Simulation summary

According to LC-ωPBE-D3(BJ)/SMD//B3LYP-D4, the transformation of NH3 plus SiCl(SiH3)3 into HCl plus Si(NH2)(SiH3)3 under aqueous conditions (undissociated molecules at 1 mol/L in pure water, no explicit solvent) (remark: checked against only a few measurements) has a change in Gibbs energy on reaction at 25 °C of 54.4 kJ mol⁻¹.
At the ωB97M-V/SMD//B3LYP-D4 level, the formation of Mo(O)2(OH)2 and Mo(O)2(OH)(OOH) from H2O2 and Mo(O)2(OH)(OMo(O)2(OH)) in an aqueous medium (undissociated molecules at 1 mol/L in pure water, no explicit solvent) (remark: checked against only a few measurements) shows a change in Gibbs energy on reaction at 25 °C of 16.4 kJ mol⁻¹ and an electronic energy of reaction of 22.4 kJ mol⁻¹.
According to PBE0-D3(BJ)/SMD//B3LYP-D4, the aqueous reaction H2SO4 + Ga(OH)2(OGa(OH)2(H2O))(H2O) → S(O)2(OH)(OGa(OH)2(H2O)) + Ga(OH)3(H2O) (undissociated molecules at 1 mol/L in pure water, no explicit solvent) (remark: checked against only a few measurements) has a change in Gibbs energy on reaction at 25 °C of -14.7 kJ mol⁻¹.
According to ωB97M-V/SMD//B3LYP-D4, the formation of B(OH)3 and SiF(OH)3 from HF and Si(OH)3(OB(OH)2) in an aqueous medium (undissociated molecules at 1 mol/L in pure water, no explicit solvent) (remark: ωB97M-V favors borates' fluorination far too much, to judge by measurements; the continuum hydrates HF too weakly) has a change in Gibbs energy on reaction at 25 °C of -44.6 kJ mol⁻¹ and an electronic energy of reaction of -35.8 kJ mol⁻¹.
According to r2SCAN-D4/SMD//B3LYP-D4, the aqueous reaction HCl + Sc(OH)2(NHSc(OH)2(H2O))(H2O) → Sc(OH)2(NH2)(H2O) + ScCl(OH)2(H2O) (undissociated molecules at 1 mol/L in pure water, no explicit solvent) (remark: checked against only a few measurements) has a change in Gibbs energy on reaction at 25 °C of -116.6 kJ mol⁻¹.
According to DLPNO-CCSD(T)/CBS//B3LYP-D4 plus ωB97M-V/SMD solvation, the reaction between HCl and Al(OH)2(OAlF2(H2O))(H2O) in water yielding AlF2Cl(H2O) and Al(OH)3(H2O) (undissociated molecules at 1 mol/L in pure water, no explicit solvent) (remark: checked against only a few measurements) has a change in Gibbs energy on reaction at 25 °C of 3.9 kJ mol⁻¹.
At the DLPNO-CCSD(T)/CBS//B3LYP-D4 plus ωB97M-V/SMD solvation level, the transformation of H2O plus GeCl2(OH)(OGeH3) into GeH3(OH) plus GeCl2(OH)2 under aqueous conditions (undissociated molecules at 1 mol/L in pure water, no explicit solvent) (remark: checked against only a few measurements) shows a change in Gibbs energy on reaction at 25 °C of 1.7 kJ mol⁻¹.
According to ωB97M-V/C-PCM//B3LYP-D4, the transformation of H2O2 plus SiH(SiH3)3 into Si(OOH)(SiH3)3 plus H2 under aqueous conditions (undissociated molecules at 1 mol/L in pure water, no explicit solvent) (remark: checked against only a few measurements) has a change in Gibbs energy on reaction at 25 °C of -28.1 kJ mol⁻¹.
At the LC-ωPBE-D3(BJ)/SMD//B3LYP-D4 level, the aqueous reaction H3PO4 + Ge(OH)3(OGeF3) → P(O)(OH)2(OGeF3) + Ge(OH)4 (undissociated molecules at 1 mol/L in pure water, no explicit solvent) (remark: checked against only a few measurements) shows a change in Gibbs energy on reaction at 25 °C of 14.9 kJ mol⁻¹.
At the DLPNO-CCSD(T)/CBS//B3LYP-D4 plus ωB97M-V/SMD solvation level, the reaction of Si(CH3)3(NHSi(NH2)3) with H2O in water to form Si(CH3)3(NH2) and Si(OH)(NH2)3 (undissociated molecules at 1 mol/L in pure water, no explicit solvent) (remark: checked against only a few measurements) shows a change in Gibbs energy on reaction at 25 °C of -41.1 kJ mol⁻¹.
At the DLPNO-CCSD(T)/CBS//B3LYP-D4 plus ωB97M-V/SMD solvation level, the reaction between CH3COOH and Si(OH)3(NHSiH3) in aqueous solution giving Si(OH)3(OC(O)(CH3)) and SiH3(NH2) (undissociated molecules at 1 mol/L in pure water, no explicit solvent) (remark: checked against only a few measurements) shows a change in Gibbs energy on reaction at 25 °C of -13.8 kJ mol⁻¹.
According to DLPNO-CCSD(T)/CBS//B3LYP-D4 plus ωB97M-V/SMD solvation, the reaction between CH3COOH and Si(NH2)3(NHSiH3) in aqueous solution giving Si(NH2)3(OC(O)(CH3)) and SiH3(NH2) (undissociated molecules at 1 mol/L in pure water, no explicit solvent) (remark: checked against only a few measurements) has a change in Gibbs energy on reaction at 25 °C of -24.4 kJ mol⁻¹.
At the ωB97M-V/SMD//B3LYP-D4 level, the aqueous reaction H2O2 + GeH(OH)(GeH3)2 → H2O + GeH(OH)(GeH3)(OGeH3) (undissociated molecules at 1 mol/L in pure water, no explicit solvent) (remark: checked against only a few measurements) shows a change in Gibbs energy on reaction at 25 °C of -367.7 kJ mol⁻¹ and an electronic energy of reaction of -383.4 kJ mol⁻¹.
According to LC-ωPBE-D3(BJ)/SMD//B3LYP-D4, the aqueous reaction H2O + InCl2(NH2)(H2O) → NH3 + InCl2(OH)(H2O) (undissociated molecules at 1 mol/L in pure water, no explicit solvent) (remark: checked against only a few measurements) has a change in Gibbs energy on reaction at 25 °C of 48.6 kJ mol⁻¹.
At the PBE0-D3(BJ)/SMD//B3LYP-D4 level, the aqueous reaction H2O + Ti(OH)3(OTiF(OH)2) → TiF(OH)3 + Ti(OH)4 (undissociated molecules at 1 mol/L in pure water, no explicit solvent) (remark: checked against only a few measurements) shows a change in Gibbs energy on reaction at 25 °C of 10.3 kJ mol⁻¹.
According to DLPNO-CCSD(T)/CBS//B3LYP-D4 plus ωB97M-V/SMD solvation, the aqueous reaction HF + Si(NH2)3(NHSi(OH)3) → SiF(NH2)3 + Si(OH)3(NH2) (undissociated molecules at 1 mol/L in pure water, no explicit solvent) (remark: checked against only a few measurements; the continuum hydrates HF too weakly) has a change in Gibbs energy on reaction at 25 °C of -83.1 kJ mol⁻¹.
At the ωB97M-V/SMD//B3LYP-D4 level, the transformation of H2O plus SiH(SiH3)3 into Si(OH)(SiH3)3 plus H2 under aqueous conditions (undissociated molecules at 1 mol/L in pure water, no explicit solvent) (remark: checked against only a few measurements) shows a change in Gibbs energy on reaction at 25 °C of -34.3 kJ mol⁻¹ and an electronic energy of reaction of -20.8 kJ mol⁻¹.
At the ωB97M-V/SMD//B3LYP-D4 level, the aqueous reaction Cl2 + Ge(OH)2(SiH3)2 → GeCl(OH)2(SiH3) + SiH3Cl (undissociated molecules at 1 mol/L in pure water, no explicit solvent) (remark: checked against only a few measurements) shows a change in Gibbs energy on reaction at 25 °C of -351.1 kJ mol⁻¹ and an electronic energy of reaction of -352.8 kJ mol⁻¹.
According to ωB97M-V/C-PCM//B3LYP-D4, the aqueous reaction Si(NH2)3(N(SiH3)2) + H2SO4 → Si(NH2)3(OS(O)2(OH)) + SiH3(NHSiH3) (undissociated molecules at 1 mol/L in pure water, no explicit solvent) (remark: checked against only a few measurements) has a change in Gibbs energy on reaction at 25 °C of -108.7 kJ mol⁻¹.
According to ωB97M-V/C-PCM//B3LYP-D4, the transformation of H2O plus Si(OH)3(SiH2OH) into SiH3(OH) plus Si(OH)4 under aqueous conditions (undissociated molecules at 1 mol/L in pure water, no explicit solvent) (remark: checked against only a few measurements) has a change in Gibbs energy on reaction at 25 °C of -142.7 kJ mol⁻¹.
According to LC-ωPBE-D3(BJ)/SMD//B3LYP-D4, the transformation of HOCl plus Si(OH)2(GeH3)2 into HCl plus Si(OH)2(GeH3)(OGeH3) under aqueous conditions (undissociated molecules at 1 mol/L in pure water, no explicit solvent) (remark: checked against only a few measurements) has a change in Gibbs energy on reaction at 25 °C of -382.6 kJ mol⁻¹.
At the PBE0-D3(BJ)/SMD//B3LYP-D4 level, the transformation of HF plus GeH(OH)2(SiH3) into H2 plus GeF(OH)2(SiH3) under aqueous conditions (undissociated molecules at 1 mol/L in pure water, no explicit solvent) (remark: checked against only a few measurements; the continuum hydrates HF too weakly) shows a change in Gibbs energy on reaction at 25 °C of -49.0 kJ mol⁻¹.
According to LC-ωPBE-D3(BJ)/SMD//B3LYP-D4, the transformation of SiHF2(SiH3) plus H2O into SiHF2(OH) plus SiH4 under aqueous conditions (undissociated molecules at 1 mol/L in pure water, no explicit solvent) (remark: checked against only a few measurements) has a change in Gibbs energy on reaction at 25 °C of -121.9 kJ mol⁻¹.
At the PBE0-D3(BJ)/SMD//B3LYP-D4 level, the aqueous reaction HF + H4O6Si4 (SMILES O1[SiH]2O[SiH]3O[SiH]1O[SiH](O2)O3) → H5FO6Si4 (SMILES O[SiH]1O[SiH]2O[SiH](F)O[SiH](O1)O2) (undissociated molecules at 1 mol/L in pure water, no explicit solvent) (remark: checked against only a few measurements; the continuum hydrates HF too weakly) shows a change in Gibbs energy on reaction at 25 °C of -82.6 kJ mol⁻¹.
According to ωB97M-V/C-PCM//B3LYP-D4, the transformation of HF plus Si(GeH3)2(OSiH3)2 into SiF(GeH3)(OSiH3)2 plus GeH4 under aqueous conditions (undissociated molecules at 1 mol/L in pure water, no explicit solvent) (remark: checked against only a few measurements) has a change in Gibbs energy on reaction at 25 °C of -146.0 kJ mol⁻¹.
At the PBE0-D3(BJ)/SMD//B3LYP-D4 level, the aqueous reaction CH3C(O)OOH + H16Si10 (SMILES [SiH2]1[SiH]2[SiH2][SiH]3[SiH2][SiH]1[SiH2][SiH]([SiH2]2)[SiH2]3) → CH3COOH + H16OSi10 (SMILES O[SiH]1[SiH]2[SiH2][SiH]3[SiH2][SiH]([SiH2]2)[SiH2][SiH]1[SiH2]3) (undissociated molecules at 1 mol/L in pure water, no explicit solvent) (remark: checked against only a few measurements) shows a change in Gibbs energy on reaction at 25 °C of -396.0 kJ mol⁻¹.
At the PBE0-D3(BJ)/SMD//B3LYP-D4 level, the transformation of H2O2 plus Si(OH)3(OSiH3) into Si(OH)3(OOH) plus SiH3(OH) under aqueous conditions (undissociated molecules at 1 mol/L in pure water, no explicit solvent) (remark: checked against only a few measurements) shows a change in Gibbs energy on reaction at 25 °C of 30.2 kJ mol⁻¹.
At the r2SCAN-D4/SMD//B3LYP-D4 level, the transformation of HF plus SiH(GeH3)2(SiH3) into SiHF(GeH3)2 plus SiH4 under aqueous conditions (undissociated molecules at 1 mol/L in pure water, no explicit solvent) (remark: checked against only a few measurements; the continuum hydrates HF too weakly) shows a change in Gibbs energy on reaction at 25 °C of -89.3 kJ mol⁻¹.
At the ωB97M-V/C-PCM//B3LYP-D4 level, the aqueous reaction H2O2 + H8Si4 (SMILES [SiH2]1[SiH2][SiH2][SiH2]1) → H2O + H8OSi4 (SMILES O1[SiH2][SiH2][SiH2][SiH2]1) (undissociated molecules at 1 mol/L in pure water, no explicit solvent) (remark: checked against only a few measurements) shows a change in Gibbs energy on reaction at 25 °C of -520.2 kJ mol⁻¹.
According to DLPNO-CCSD(T)/CBS//B3LYP-D4 plus ωB97M-V/SMD solvation, the transformation of CH3C(O)OOH plus Si(OH)(GeH3)3 into CH3COOH plus Si(OH)(GeH3)2(OGeH3) under aqueous conditions (undissociated molecules at 1 mol/L in pure water, no explicit solvent) (remark: checked against only a few measurements) has a change in Gibbs energy on reaction at 25 °C of -452.2 kJ mol⁻¹.
At the r2SCAN-D4/SMD//B3LYP-D4 level, the aqueous reaction H2O + Si(OH)(GeH3)2(SiH3) → Si(OH)2(GeH3)2 + SiH4 (undissociated molecules at 1 mol/L in pure water, no explicit solvent) (remark: checked against only a few measurements) shows a change in Gibbs energy on reaction at 25 °C of -93.8 kJ mol⁻¹.
At the ωB97M-V/C-PCM//B3LYP-D4 level, the aqueous reaction H2O2 + Ti(OH)3(OTiF(OH)2) → TiF(OH)2(OOH) + Ti(OH)4 (undissociated molecules at 1 mol/L in pure water, no explicit solvent) (remark: checked against only a few measurements) shows a change in Gibbs energy on reaction at 25 °C of 2.5 kJ mol⁻¹.